amorphous InGaZnO4 (cooled at 270 K/ps), O atom (bonded to 4 Zn; 3.42 Å from the defect) at an O vacancy (charge 0; the missing O was bonded to 1 In, 1 Ga and 2 Zn; nearest metals Ga at 1.5 Å, Zn at 1.8 Å, In at 2.3 Å, Zn at 2.6 Å and Ga at 3.4 Å) | r2SCAN meta-GGA (remark: not checked against measurements; a learned potential made the glass; the structure isn't a minimum in HSE06; includes a lasting rearrangement of the glass; with the core hole its sign may differ) | initial-state O 1s binding-energy shift (relative to its element's mean in the defect-free film): -0.33 eV | initial-state O 1s binding-energy shift (relative to the same atom without the defect): -0.05 eV
amorphous multicomponent oxide with In, Ga and Zn cations in a mole ratio of 5:1:6, O atom (bonded to 2 In and 2 Zn; 3.75 Å from the defect) at an O vacancy (charge 0; the missing O was bonded to 1 In and 3 Zn; nearest metals In at 1.5 Å, Zn at 1.8 Å, Zn at 1.9 Å, Zn at 2.6 Å and Zn at 3.0 Å) | r2SCAN meta-GGA (remark: not checked against measurements; a learned potential made the glass; with the core hole its sign may differ) | initial-state O 1s binding-energy shift (relative to its element's mean in the defect-free film): -0.01 eV | initial-state O 1s binding-energy shift (relative to the same atom without the defect): 0.03 eV
amorphous multicomponent oxide with In, Ga and Zn cations in a mole ratio of 2:1:1, O atom (bonded to 2 In, 1 Ga and 1 Zn; to 3 In and 1 Ga without the defect; 3.70 Å from the defect) at an O vacancy holding one H (charge -1; as H on metal; the missing O was bonded to 3 In and 1 Zn; nearest metals In at 2.0 Å, In at 2.1 Å, Zn at 2.3 Å, In at 2.5 Å and Zn at 3.3 Å) | r2SCAN meta-GGA (remark: not checked against measurements; a learned potential made the glass; it may ionize in a larger cell; metals trap two of the electrons, and in HSE06 such forms are almost never as stable as charge +1; includes a lasting rearrangement of the glass; without the cell's charged background, about 0.2 eV higher per unit of positive charge; with the core hole its sign may differ) | initial-state O 1s binding-energy shift (relative to its element's mean in the defect-free film): 0.17 eV | initial-state O 1s binding-energy shift (relative to the same atom without the defect): -0.09 eV
amorphous oxide of In and Ga in the atomic ratio 1:1, O atom (bonded to 3 In and 1 Ga; 3.54 Å from the defect) at interstitial H (charge -1; as H on metal; nearest metals Ga at 1.6 Å, Ga at 2.0 Å, Ga at 2.8 Å, In at 3.2 Å and In at 3.2 Å) | r2SCAN meta-GGA (remark: not checked against measurements; a learned potential made the glass; usually not the lowest form at this charge; without the cell's charged background, about 0.2 eV higher per unit of positive charge; with the core hole its sign may differ) | initial-state O 1s binding-energy shift (relative to its element's mean in the defect-free film): 0.15 eV | initial-state O 1s binding-energy shift (relative to the same atom without the defect): -0.01 eV
amorphous In-Ga-Zn oxide (In:Ga:Zn = 4:2:3), O atom (bonded to 3 In and 1 Zn; 3.06 Å from the defect) at an O vacancy holding one H (charge -1; as H on metal; the missing O was bonded to 2 In and 2 Ga; nearest metals In at 1.5 Å, Zn at 1.7 Å, In at 2.3 Å, Ga at 2.8 Å and Ga at 3.7 Å) | r2SCAN meta-GGA (remark: not checked against measurements; a learned potential made the glass; metals trap two of the electrons, and in HSE06 such forms are almost never as stable as charge +1; without the cell's charged background, about 0.2 eV higher per unit of positive charge; with the core hole its sign may differ) | initial-state O 1s binding-energy shift (relative to its element's mean in the defect-free film): 0.05 eV | initial-state O 1s binding-energy shift (relative to the same atom without the defect): 0.09 eV
amorphous In-Ga-Zn oxide (In:Ga:Zn = 3:1:1), O atom (bonded to 2 In, 1 Ga and 1 Zn; 3.96 Å from the defect) at an O vacancy (charge +2; the missing O was bonded to 1 In and 2 Ga; nearest metals Ga at 2.0 Å, In at 2.1 Å, Ga at 2.3 Å, Zn at 2.7 Å and In at 3.4 Å) | r2SCAN meta-GGA (remark: not checked against measurements; a learned potential made the glass; without the cell's charged background, about 0.2 eV higher per unit of positive charge; with the core hole its sign may differ) | initial-state O 1s binding-energy shift (relative to its element's mean in the defect-free film): 0.38 eV | initial-state O 1s binding-energy shift (relative to the same atom without the defect): -0.43 eV
amorphous oxide of In and Ga in the atomic ratio 3:1, O atom (bonded to 4 In; 3.15 Å from the defect) at an O vacancy (charge +2; the missing O was bonded to 4 In and 1 Ga; nearest metals Ga at 2.2 Å, In at 2.2 Å, In at 2.4 Å, In at 2.5 Å and In at 2.6 Å) | r2SCAN meta-GGA (remark: not checked against measurements; a learned potential made the glass; includes a lasting rearrangement of the glass; without the cell's charged background, about 0.2 eV higher per unit of positive charge; with the core hole its sign may differ) | initial-state O 1s binding-energy shift (relative to its element's mean in the defect-free film): 0.14 eV | initial-state O 1s binding-energy shift (relative to the same atom without the defect): -0.11 eV
amorphous multicomponent oxide with In, Ga and Zn cations in a mole ratio of 4:1:1, O atom (bonded to 3 In; 3.01 Å from the defect) at an O vacancy holding one H (charge -1; as H on metal; the missing O was bonded to 3 In and 1 Zn; nearest metals Zn at 1.6 Å, In at 2.1 Å, In at 2.2 Å, In at 3.6 Å and In at 3.7 Å) | r2SCAN meta-GGA (remark: not checked against measurements; a learned potential made the glass; it may ionize in a larger cell; metals trap two of the electrons, and in HSE06 such forms are almost never as stable as charge +1; includes a lasting rearrangement of the glass; without the cell's charged background, about 0.2 eV higher per unit of positive charge; with the core hole its sign may differ) | initial-state O 1s binding-energy shift (relative to its element's mean in the defect-free film): -0.53 eV | initial-state O 1s binding-energy shift (relative to the same atom without the defect): 0.26 eV
amorphous In-Ga-Zn oxide (In:Ga:Zn = 1:4:1), O atom (bonded to 1 In and 3 Ga; to 1 In and 2 Ga without the defect; 2.91 Å from the defect) at an O vacancy holding two H (charge 0; as two H on metals; the missing O was bonded to 3 Ga; nearest metals Ga at 1.8 Å, Ga at 2.0 Å, Ga at 2.4 Å, Ga at 2.8 Å and Zn at 3.2 Å) | r2SCAN meta-GGA (remark: not checked against measurements; a learned potential made the glass; with the core hole its sign may differ) | initial-state O 1s binding-energy shift (relative to its element's mean in the defect-free film): -0.25 eV | initial-state O 1s binding-energy shift (relative to the same atom without the defect): 0.11 eV
amorphous multicomponent oxide with In, Ga and Zn cations in a mole ratio of 5:1:3, O atom (bonded to 3 In and 1 Zn; 1.74 Å from the defect) at an O vacancy (charge 0; the missing O was bonded to 4 In; nearest metals In at 1.7 Å, In at 1.9 Å, In at 2.1 Å, In at 2.6 Å and Zn at 3.2 Å) | r2SCAN meta-GGA (remark: not checked against measurements; a learned potential made the glass; it may ionize in a larger cell; with the core hole its sign may differ) | initial-state O 1s binding-energy shift (relative to its element's mean in the defect-free film): -0.06 eV | initial-state O 1s binding-energy shift (relative to the same atom without the defect): -0.11 eV
amorphous multicomponent oxide with In, Ga and Zn cations in a mole ratio of 1:2:1, O atom (bonded to 2 In and 2 Zn; 2.94 Å from the defect) at interstitial H (charge +1; as a hydroxyl; nearest metals Zn at 2.4 Å, In at 2.6 Å, In at 2.6 Å, Ga at 2.9 Å and Ga at 3.0 Å) | r2SCAN meta-GGA (remark: not checked against measurements; a learned potential made the glass; without the cell's charged background, about 0.2 eV higher per unit of positive charge; with the core hole its sign may differ) | initial-state O 1s binding-energy shift (relative to its element's mean in the defect-free film): 0.25 eV | initial-state O 1s binding-energy shift (relative to the same atom without the defect): 0.22 eV
amorphous oxide of In and Ga in the atomic ratio 1:2, O atom (bonded to 2 In and 1 Ga; 2.78 Å from the defect) at an O vacancy holding two H (charge 0; as two H on metals; the missing O was bonded to 4 Ga; nearest metals Ga at 1.6 Å, Ga at 2.1 Å, Ga at 2.3 Å, Ga at 2.3 Å and Ga at 3.2 Å) | r2SCAN meta-GGA (remark: not checked against measurements; a learned potential made the glass; with the core hole its sign may differ) | initial-state O 1s binding-energy shift (relative to its element's mean in the defect-free film): -0.12 eV | initial-state O 1s binding-energy shift (relative to the same atom without the defect): -0.10 eV
amorphous multicomponent oxide with In, Ga and Zn cations in a mole ratio of 2:2:1, O atom (bonded to 2 In and 1 Zn; 2.57 Å from the defect) at interstitial H (charge -1; as a hydroxyl; nearest metals Zn at 2.4 Å, Zn at 2.5 Å, In at 2.8 Å, In at 2.9 Å and In at 2.9 Å) | r2SCAN meta-GGA (remark: not checked against measurements; a learned potential made the glass; metals trap two of the electrons, and in HSE06 such forms are almost never as stable as charge +1; includes a lasting rearrangement of the glass; without the cell's charged background, about 0.2 eV higher per unit of positive charge; with the core hole its sign may differ) | initial-state O 1s binding-energy shift (relative to its element's mean in the defect-free film): -0.52 eV | initial-state O 1s binding-energy shift (relative to the same atom without the defect): -0.17 eV
amorphous multicomponent oxide with In, Ga and Zn cations in a mole ratio of 3:1:2, O atom (bonded to 1 In, 1 Ga and 1 Zn; 3.96 Å from the defect) at interstitial H (charge +1; as a hydroxyl; nearest metals Ga at 2.7 Å, In at 2.8 Å, In at 2.8 Å, In at 2.8 Å and Zn at 2.9 Å) | r2SCAN meta-GGA (remark: not checked against measurements; a learned potential made the glass; includes a lasting rearrangement of the glass; without the cell's charged background, about 0.2 eV higher per unit of positive charge; with the core hole its sign may differ) | initial-state O 1s binding-energy shift (relative to its element's mean in the defect-free film): -0.35 eV | initial-state O 1s binding-energy shift (relative to the same atom without the defect): -0.17 eV
amorphous In2O3, O atom (bonded to 4 In; 3.45 Å from the defect) at interstitial H (charge -1; as a hydroxyl; nearest metals In at 2.6 Å, In at 2.7 Å, In at 2.7 Å, In at 2.8 Å and In at 2.9 Å) | r2SCAN meta-GGA (remark: not checked against measurements; a learned potential made the glass; it may ionize in a larger cell; metals trap two of the electrons, and in HSE06 such forms are almost never as stable as charge +1; without the cell's charged background, about 0.2 eV higher per unit of positive charge; with the core hole its sign may differ) | initial-state O 1s binding-energy shift (relative to its element's mean in the defect-free film): 0.13 eV | initial-state O 1s binding-energy shift (relative to the same atom without the defect): -0.40 eV
amorphous oxide of In and Zn in the atomic ratio 1:3, O atom (bonded to 1 In and 3 Zn; 3.98 Å from the defect) at an O vacancy (charge 0; the missing O was bonded to 2 In and 2 Zn; nearest metals In at 1.4 Å, Zn at 2.1 Å, In at 2.7 Å, Zn at 3.2 Å and Zn at 3.3 Å) | r2SCAN meta-GGA (remark: not checked against measurements; a learned potential made the glass; includes a lasting rearrangement of the glass; with the core hole its sign may differ) | initial-state O 1s binding-energy shift (relative to its element's mean in the defect-free film): 0.15 eV | initial-state O 1s binding-energy shift (relative to the same atom without the defect): 0.12 eV
amorphous multicomponent oxide with In, Ga and Zn cations in a mole ratio of 10:1:1, O atom (bonded to 4 In; 3.34 Å from the defect) at an O vacancy (charge 0; the missing O was bonded to 3 In; nearest metals In at 1.9 Å, In at 2.0 Å, In at 2.3 Å, In at 3.5 Å and In at 3.8 Å) | r2SCAN meta-GGA (remark: not checked against measurements; a learned potential made the glass; it may ionize in a larger cell; with the core hole its sign may differ) | initial-state O 1s binding-energy shift (relative to its element's mean in the defect-free film): -0.11 eV | initial-state O 1s binding-energy shift (relative to the same atom without the defect): 0.18 eV